Task: estimate the r²SCAN+rVV10 result for orthorhombic Ba$_5$Sb$_4$(100) with a body-centered cubic Ta(100) overlayer (remark: this method failed a lab check: work of separation).
Answer: interfacial work of separation 2.00 J/m²

Task: estimate the r²SCAN+rVV10 with HSE06 band edges result for monolayer HfSe2 on In(101) (remark: this method failed a lab check: a barrier's change between two contacts, against spectra).
Answer: n-type Schottky barrier 0.182 eV and p-type Schottky barrier 0.954 eV

Task: estimate the r²SCAN with HSE06 band edges result for TiH2 on AlN(10-10) (remark: this method failed its lab check).
Answer: n-type Schottky barrier 2.40 eV and p-type Schottky barrier 3.21 eV

Q: What does DFT-r2SCAN give for crystalline Ti3WN4 on amorphous Al2O3 with 4.5 O/nm² between them (remark: a learned potential made the glass; this method failed its lab check)?
A: The effective workfunction Φ$_{eff}$ is 5.318 eV.

Q: What does DFT-r2SCAN give for cadmium sitting on gallium or indium sites where the In$_{0.5}$Ga$_{0.5}$P layer meets the underlying GaAs(001) (0.78×10¹⁴/cm²)?
A: The bulk-to-interface segregation energy ΔE$_{seg}$ (GaAs bulk reference) is -0.10 eV and the bulk-to-interface segregation energy ΔE$_{seg}$ (In$_{0.5}$Ga$_{0.5}$P bulk reference) is -0.13 eV.

Q: What does r²SCAN+rVV10 with HSE06 band edges give for monoclinic LuNbO$_4$(010) grown on trigonal La$_2$O$_3$(01$\bar{1}$1)?
A: The VBO (film relative to the substrate) is -1.15 eV and the CBO (film relative to the substrate) is -1.22 eV.

Task: estimate the r²SCAN+rVV10 result for cementite-type Cr$_3$C(010) with a hexagonal Ti$_2$AlC(0001) overlayer.
Answer: interfacial work of separation 5.64 J/m², shortest film–substrate distance 2.50 angstrom and contact potential difference Φ(film) − Φ(substrate) 0.05 eV

Q: What does r²SCAN with HSE06 band edges give for the Ni$_3$Al/Ge(100) interface (remark: this method failed its lab check)?
A: The n-type Schottky barrier is 0.44 eV and the p-type Schottky barrier is 0.21 eV.

Q: What does r²SCAN+rVV10 give for monolayer BiOBr on ZrN(100)?
A: The unrelaxed work of separation W$_{sep}$ is 0.889 J/m², the height of the monolayer above the substrate surface is 2.937 angstrom, the contact work function is 2.182 eV and the vacuum-level shift ΔE$_{vac}$ upon sheet adsorption is 1.821 eV.

Q: What does r²SCAN+rVV10 give for tetragonal SrNb$_4$O$_6$(001) with a cubic ZrC(100) overlayer?
A: The interfacial work of separation is 1.20 J/m², the shortest film–substrate distance is 2.60 angstrom and the contact potential difference Φ(film) − Φ(substrate) is 2.26 eV.

Task: estimate the r²SCAN+rVV10 with HSE06 band edges result for Fd-3m Pd13Te3(100) on P4/nmm NaMgAs(001) (remark: this method failed a lab check: a barrier's change between two metals on one substrate).
Answer: n-type Schottky barrier 0.81 eV and p-type Schottky barrier 0.95 eV

Task: estimate the r²SCAN+rVV10 result for the single-layer WSi$_2$N$_4$/Pt(110) interface.
Answer: unrelaxed work of separation W$_{sep}$ 0.753 J/m², height of the monolayer above the substrate surface 2.382 angstrom, contact work function 5.351 eV and vacuum-level shift ΔE$_{vac}$ upon sheet adsorption -1.447 eV

Q: What does r²SCAN+rVV10 give for cubic CdS(110) with a tetragonal AlInAs$_2$(100) [zincblende (110)] overlayer?
A: The interfacial work of separation is 1.57 J/m², the shortest cross-interface distance d$_{min}$ is 2.31 angstrom and the interface dipole barrier is 0.14 eV.

Q: What does a dielectric-dependent hybrid + SOC give for the junction between SrTiO$_3$ and AgTa$_{0.75}$Sb$_{0.25}$O$_3$ (substrate: SrTiO$_3$(001))?
A: The VBO (first layer relative to the second layer) is -0.122 eV, the calculated band gap of the first layer is 3.447 eV and the calculated band gap of the second layer is 3.486 eV.

Task: estimate the r²SCAN+rVV10 result for a CuZn(110) coating on BaO-terminated BaSnO$_3$(001) (remark: this method failed a lab check: a work of adhesion's change between two substrates).
Answer: interfacial work of separation 0.75 J/m², effective work of adhesion min(W$_{sep}$, 2γ_metal) 0.75 J/m² and contact angle θ 122 deg

Task: estimate the r²SCAN+rVV10 result for Pnma Ir3Si4(100) on Fm-3m Ir(100).
Answer: interfacial work of separation 4.90 J/m², shortest film–substrate distance 2.24 angstrom and contact potential difference Φ(film) − Φ(substrate) -1.17 eV

Task: estimate the r²SCAN with HSE06 band edges result for the RuAl/BAs(110) interface (remark: this method failed a lab check: a barrier's change between two contacts on one III–V crystal; this method failed a lab check: a barrier's change between two nitrides or other such compounds on Si or Ge).
Answer: n-type Schottky barrier 1.18 eV and p-type Schottky barrier 0.58 eV

Q: What does r²SCAN with HSE06 band edges give for the CuAl/SiGe(100) interface (remark: this method failed its lab check)?
A: The n-type Schottky barrier is 0.68 eV and the p-type Schottky barrier is 0.35 eV.

Task: estimate the r²SCAN+rVV10 result for Au(001) on Al-ended Nb2AlC(0001) (211 MAX structure).
Answer: interfacial spacing d 1.80 angstrom

Task: estimate the r²SCAN+rVV10 result for monoclinic Ni$_3$Sn$_4$(001) with a Cu3Au-type HfIr$_3$(100) overlayer.
Answer: interfacial work of separation 4.67 J/m², shortest film–substrate distance 2.61 angstrom and contact potential difference Φ(film) − Φ(substrate) 0.74 eV

Task: estimate the r²SCAN with HSE06 band edges result for the BeCu/Si(111) interface (remark: this method failed its lab check).
Answer: n-type Schottky barrier 0.64 eV and p-type Schottky barrier 0.48 eV

Task: estimate the r²SCAN+rVV10 with HSE06 band edges result for I-4 Ti3Ge(110) on P2/c Lu2WO6(101) (remark: this method failed a lab check: a barrier's change between two metals on one substrate).
Answer: n-type Schottky barrier 0.60 eV and p-type Schottky barrier 4.15 eV

Task: estimate the r²SCAN+rVV10 result for an Os(0001) coating on α-silicon nitride-structured Si$_3$N$_4$(0001) (remark: this method failed its lab check).
Answer: interfacial work of separation 2.00 J/m², effective work of adhesion min(W$_{sep}$, 2γ_metal) 2.00 J/m² and contact angle θ 117 deg

Q: What does a dielectric-dependent hybrid + SOC give for the junction between K$_{0.5}$Ag$_{0.5}$Ta$_{0.75}$Nb$_{0.25}$O$_3$ and LaScO$_3$ (substrate: GdScO$_3$(001)) (remark: this method failed a lab check: barrier for electrons)?
A: The CBO (second layer relative to the first layer) is 2.725 eV.